Computed values

compound  space group  functional  result  experiment
Ba3 Na3 P2 Sb1  P6̄2m  PET-OMat-S (machine-learned potential)  volume 31.0 Å^3/atom  -
Co1 Ge2  I4/mcm  r²SCAN  mass density 8.267 g/cm3; average nearest-neighbor distance ⟨dNN⟩ 2.489 Å; a-axis lattice constant 5.711 Å; cell length c 5.030 Å; ⟨d⟩ from the Ge site to its 15 NNs 2.861 Å  Co1 Ge2 (face-centered orthorhombic): density 7.5 g/cm³